Computed values

With WC, we obtain for V2GaCrO8 (space group No. 12) a magnetic moment of 0.25 μB/atom.
With r2SCAN meta-GGA, we obtain for Mn2SrC2 (space group No. 139) a magnetic moment of 0.82 μB/atom.
With HSE06 hybrid DFT, we obtain for NiMnBaSbAs (space group No. 20) a magnetic moment of 1.00 μB/atom.
With rSCAN, we obtain for AlCo2La (space group No. 166) a magnetic moment of 0.76 μB/atom.
Calculations on Ni7Co (space group No. 225) (on the lattice of CoIr7) with r2SCAN meta-GGA yield a magnetic moment of 0.91 μB/atom.
Calculations on Re2CoGa (space group F-43m) with PBEsol+SOC yield a magnetic moment of 0.43 μB/atom.
With MS0, we obtain for NiFeP (space group No. 189) a magnetic moment of 0.62 μB/atom.
With MS-PBEl, we obtain for InCu2Rh3 (space group No. 123) a magnetic moment of 0.23 μB/atom.
Calculations on AuNi (space group No. 129) with HSE06 hybrid DFT (remark: doubtful: the cell isn't fully relaxed) yield a magnetic moment of 0.49 μB/atom.
With MS-B86bl, we obtain for VSi5C6 (space group No. 156) a magnetic moment of 0.08 μB/atom.
Calculations on TaVTi4Ga2 (space group I4/mmm) (-1% biaxial strain in the (001) plane) with r2SCAN meta-GGA yield a magnetic moment of 0.28 μB/atom.
Calculations on PtCoCrTa (space group No. 10) with DFT (PBEsol) (remark: doubtful) yield a magnetic moment of 0.14 μB/atom.